First-principles data

compound  space group  functional  volume [Å^3/atom]
Rh2InSn  I4/mmm  DFT (PBEsol)  17
CaMg4Ge3  P4/mmm  DFT (PBEsol)  22
ZrCuSiAs  P4/nmm  PET-OMat-S (machine-learned potential)  16
PuOF  P4/nmm  DFT (PBEsol)  14
Au3Ag3Al2  P-62m  PET-OMat-S (machine-learned potential)  17
RbTl3La2In2O8  C2/m  DFT (PBEsol)  17
AlB7Sb8  Imm2  PET-OMat-S (machine-learned potential)  21
CrPdAs  Pnma  r2SCAN meta-GGA  16
Ag5AuSn2  Amm2  DFT (PBEsol)  19
ordered Co3Si1.5Ge0.5  Cm  DFT (PBEsol)  12
La6CoSn2  P-62m  DFT (PBEsol)  29
BeCd4S5  I-4  r2SCAN meta-GGA  23